Simulation summary

Crystal & Space group & Case & Theory & Remark & Result \\
\hline
rhombohedral MgAl$_{10}$O$_{16}$ & R3m, #160 & - & HSE06 hybrid DFT & - & lattice thermal conductivity along the most conductive direction at 300 K from the Boltzmann transport equation with HSE06 25.72 W/m·K; relative increase in HSE06 κ$_{ph}$ at T = 300 K with all elements monoisotopic 0.25 % \\
trigonal ZnHfN$_{2}$ & P3m1, #156 & - & HSE06 hybrid DFT & - & lattice thermal conductivity along the most conductive direction at 300 K from the Boltzmann transport equation with HSE06 10.59 W/m·K; relative increase in HSE06 κ$_{ph}$ at T = 300 K with all elements monoisotopic 1.43 % \\
rhombohedral In$_{2}$(CN$_{2}$)$_{3}$ & R$\bar{3}$c, #167 & - & HSE06 hybrid DFT & - & lattice thermal conductivity along the most conductive direction at 300 K from the Boltzmann transport equation with HSE06 6.81 W/m·K \\
Ga2SiS & I-42d & - & HSE06 hybrid DFT & - & lattice thermal conductivity along the most conductive direction at 300 K from the Boltzmann transport equation with HSE06 12.44 W/m·K \\
CrO2 & Pnma & temperature: 300 & HSE06 hybrid DFT & without scattering by spins & lattice thermal conductivity along the most conductive direction at 300 K from the Boltzmann transport equation with HSE06 40.50 W/m·K; mean lattice contribution to the thermal conductivity at 300 K with all elements monoisotopic (Boltzmann equation, HSE06) 24.59 W/m·K; lattice contribution to the a-axis thermal conductivity at 300 K (HSE06 + BTE) 17.88 W/m·K; lattice contribution to the thermal conductivity along b at 300 K (Boltzmann transport, HSE06 hybrid functional) 40.50 W/m·K; phonon thermal conductivity along c at 300 K from Boltzmann transport calculations with the HSE06 hybrid functional 15.04 W/m·K \\
GeAsS & P-1 & temperature: 300 & HSE06+D3 & - & lattice thermal conductivity along the most conductive direction at 300 K from the Boltzmann transport equation with HSE06 16.12 W/m·K; mean lattice contribution to the thermal conductivity at 300 K with all elements monoisotopic (Boltzmann equation, HSE06) 8.54 W/m·K; proportion of heat-carrying phonon scattering due to 4-phonon interactions at 300 K (Peierls-Boltzmann equation, HSE06 hybrid functional) 11.7 %; thermal-conductivity-weighted median phonon mean free path at 300 K from HSE06 BTE calculations 49.1 nm; lattice contribution to the a-axis thermal conductivity at 300 K (HSE06 + BTE) 6.68 W/m·K; lattice contribution to the thermal conductivity along b at 300 K (Boltzmann transport, HSE06 hybrid functional) 16.10 W/m·K \\
CaGe4O9 & C2 & - & HSE06 hybrid DFT & - & lattice thermal conductivity along the most conductive direction at 300 K from the Boltzmann transport equation with HSE06 7.77 W/m·K; relative increase in HSE06 κ$_{ph}$ at T = 300 K with all elements monoisotopic 0.97 % \\
orthorhombic Bi$_{2}$WO$_{6}$ (bismuth tungsten oxide) & Aea2, #41 & - & HSE06 hybrid DFT & - & lattice thermal conductivity along the most conductive direction at 300 K from the Boltzmann transport equation with HSE06 2.57 W/m·K \\